Simulation summary

HISS predicts that interstitial H near the interface of SiO2 on Si0.75Ge0.25(110) strained to Si (0.4 Å into the amorphous SiO2 from interface 1, bonded to 1 Si at charge +1, bonded to 1 Si at charge -1) (remark: one site in one model; shallow levels aren't counted; its rebonding leaves an atom further out short of a bond) has an energetically favoured charge state with E_F at the top of the Si0.75Ge0.25 valence band of 1 e and a stable charge state at the CBM of Si0.75Ge0.25 of -1 e.